DFT results

With r2SCAN meta-GGA, we obtain for As1 Gd1 O2 Th1 (Cmce, No. 64) a maximum magnetic moment on an individual atom of 6.86 μ_B, a saturation magnetisation μ_0M_s of 0.00 T and a ferromagnetic stabilization energy relative to the lowest competing magnetic order of -2.9 meV per magnetic atom.
With r2SCAN meta-GGA, we obtain for Fe1 Ni1 Si2 (P2_1, No. 4) a maximum magnetic moment on an individual atom of 0.86 μ_B and a ferromagnetic stabilization energy relative to the lowest competing magnetic order of -18 meV per magnetic atom.
With r2SCAN+rVV10, we obtain for Li2Mn2OS2 (I4/mmm) a maximum magnetic moment on an individual atom of 3.89 μ_B, a saturation magnetisation μ_0M_s of 0.00 T and a ferromagnetic stabilization energy relative to the lowest competing magnetic order of -187.7 meV per magnetic atom.
With GGA-PBE, we obtain for Fe2 O6 W1 (P4_2/mmc, No. 131) a maximum magnetic moment on an individual atom of 3.18 μ_B, a saturation magnetisation μ_0M_s of 0.00 T and a ferromagnetic stabilization energy relative to the lowest competing magnetic order of -329 meV per magnetic atom.
With r2SCAN meta-GGA, we obtain for NpGa6 (P4bm) a maximum magnetic moment on an individual atom of 3.74 μ_B, a saturation magnetisation μ_0M_s of 0.00 T, a magnitude of the spin polarisation P at the Fermi energy of 0.0 % and a ferromagnetic stabilization energy relative to the lowest competing magnetic order of -38 meV per magnetic atom.
Calculations on Co1 F4 Mn1 (P2/m, No. 10) with r2SCAN+U yield a maximum magnetic moment on an individual atom of 4.28 μ_B, a saturation magnetisation μ_0M_s of 0.63 T and a ferromagnetic stabilization energy relative to the lowest competing magnetic order of -11 meV per magnetic atom.
With GGA-PBE, we obtain for Cs3 Gd1 I6 (R-3m, No. 166) a maximum magnetic moment on an individual atom of 6.92 μ_B, a saturation magnetisation μ_0M_s of 0.11 T and a ferromagnetic stabilization energy relative to the lowest competing magnetic order of 0.0 meV per magnetic atom.
With r2SCAN+U, we obtain for Cs1 Mo2 O13 P3 (P2_1, No. 4) (remark: the magnetic order is undecided) a maximum magnetic moment on an individual atom of 0.43 μ_B, a saturation magnetisation μ_0M_s of 0.04 T and a ferromagnetic stabilization energy relative to the lowest competing magnetic order of -3 meV per magnetic atom.
With r2SCAN meta-GGA, we obtain for Ge1 Ir1 Mn1 (Pnma, No. 62) a maximum magnetic moment on an individual atom of 3.96 μ_B, a saturation magnetisation μ_0M_s of 1.02 T, a magnitude of the spin polarisation P at the Fermi energy of 37 % and a ferromagnetic stabilization energy relative to the lowest competing magnetic order of 56 meV per magnetic atom.
Calculations on As2 Mn2 O7 (C2/m, No. 12) with r2SCAN+U+rVV10 yield a maximum magnetic moment on an individual atom of 4.23 μ_B, a saturation magnetisation μ_0M_s of 0.00 T and a ferromagnetic stabilization energy relative to the lowest competing magnetic order of -6 meV per magnetic atom.
Calculations on Eu2 O2 Se1 (P-3m1, No. 164) with r2SCAN meta-GGA yield a maximum magnetic moment on an individual atom of 6.07 μ_B, a saturation magnetisation μ_0M_s of 1.50 T, a magnitude of the spin polarisation P at the Fermi energy of 96 % and a ferromagnetic stabilization energy relative to the lowest competing magnetic order of 11 meV per magnetic atom.
Calculations on KVP2S7 (C2) with r2SCAN meta-GGA yield a maximum magnetic moment on an individual atom of 1.70 μ_B, a saturation magnetisation μ_0M_s of 0.00 T and a ferromagnetic stabilization energy relative to the lowest competing magnetic order of -3 meV per magnetic atom.
With r2SCAN meta-GGA, we obtain for Ag2 Au8 Gd5 In5 (I4/mmm, No. 139) a maximum magnetic moment on an individual atom of 7.09 μ_B, a saturation magnetisation μ_0M_s of 0.59 T, a magnitude of the spin polarisation P at the Fermi energy of 16 % and a ferromagnetic stabilization energy relative to the lowest competing magnetic order of -1 meV per magnetic atom.
Calculations on F5 Fe2 (P2/m, No. 10) with r2SCAN meta-GGA yield a maximum magnetic moment on an individual atom of 3.77 μ_B, a saturation magnetisation μ_0M_s of 0.00 T, a magnitude of the spin polarisation P at the Fermi energy of 0.0 % and a ferromagnetic stabilization energy relative to the lowest competing magnetic order of -39.7 meV per magnetic atom.
With r2SCAN meta-GGA, we obtain for Cr1 I1 Se1 (Pmmn, No. 59) (remark: the magnetic order is undecided) a maximum magnetic moment on an individual atom of 2.95 μ_B, a saturation magnetisation μ_0M_s of 0.40 T and a ferromagnetic stabilization energy relative to the lowest competing magnetic order of 0.2 meV per magnetic atom.
Calculations on Ni1 Sr8 Y1 (R-3m, No. 166) with r2SCAN meta-GGA yield a maximum magnetic moment on an individual atom of 0.08 μ_B, a saturation magnetisation μ_0M_s of 0.00 T, a magnitude of the spin polarisation P at the Fermi energy of 2 % and a ferromagnetic stabilization energy relative to the lowest competing magnetic order of 274 meV per magnetic atom.
With r2SCAN meta-GGA, we obtain for NaCuF4 (P-3) (remark: the magnetic order is undecided) a maximum magnetic moment on an individual atom of 1.12 μ_B and a saturation magnetisation μ_0M_s of 0.11 T.
Experimentally, CrS (C2/c) has an ordered moment of 3.4 μB (monoclinic, for Cr, neutron diffraction). Calculations on monoclinic CrS with r2SCAN meta-GGA yield a maximum magnetic moment on an individual atom of 3.31 μ_B, a saturation magnetisation μ_0M_s of 0.00 T and a ferromagnetic stabilization energy relative to the lowest competing magnetic order of -104 meV per magnetic atom.
Calculations on Mn3Co4SiC (Pmmm) with r2SCAN meta-GGA yield a maximum magnetic moment on an individual atom of 3.02 μ_B, a saturation magnetisation μ_0M_s of 1.56 T, a magnitude of the spin polarisation P at the Fermi energy of 48 % and a ferromagnetic stabilization energy relative to the lowest competing magnetic order of 79 meV per magnetic atom.
With r2SCAN meta-GGA, we obtain for As1 Co2 Cs1 Te1 (I4mm, No. 107) a maximum magnetic moment on an individual atom of 1.94 μ_B, a saturation magnetisation μ_0M_s of 0.00 T, a magnitude of the spin polarisation P at the Fermi energy of 0.0 % and a ferromagnetic stabilization energy relative to the lowest competing magnetic order of -9 meV per magnetic atom.
Calculations on Fe1 K1 Mn1 O4 (P1, No. 1) with r2SCAN+U (remark: the magnetic order is undecided) yield a maximum magnetic moment on an individual atom of 3.97 μ_B, a saturation magnetisation μ_0M_s of 0.25 T and a ferromagnetic stabilization energy relative to the lowest competing magnetic order of -28 meV per magnetic atom.
Calculations on C4 Gd1 Mo4 (I4/m, No. 87) with r2SCAN meta-GGA yield a maximum magnetic moment on an individual atom of 6.95 μ_B, a saturation magnetisation μ_0M_s of 0.70 T, a magnitude of the spin polarisation P at the Fermi energy of 1 % and a ferromagnetic stabilization energy relative to the lowest competing magnetic order of 1 meV per magnetic atom.
Calculations on Ac3 Fe1 Sb6 (C222, No. 21) with r2SCAN meta-GGA yield a maximum magnetic moment on an individual atom of 2.96 μ_B, a saturation magnetisation μ_0M_s of 0.00 T, a magnitude of the spin polarisation P at the Fermi energy of 0.0 % and a ferromagnetic stabilization energy relative to the lowest competing magnetic order of -131 meV per magnetic atom.
Calculations on Ac2 Co1 Ni1 O6 (Fm-3m, No. 225) with r2SCAN meta-GGA yield a maximum magnetic moment on an individual atom of 1.43 μ_B, a saturation magnetisation μ_0M_s of 0.30 T and a ferromagnetic stabilization energy relative to the lowest competing magnetic order of 38.7 meV per magnetic atom.